First-principles data

Crystal; Method; Work of separation [J/m²]; Shortest distance across [Å]; Interface dipole [eV]
cubic BaSe(100)/cubic Na2Se(110); r2SCAN+rVV10; 0.656; 2.98; -0.506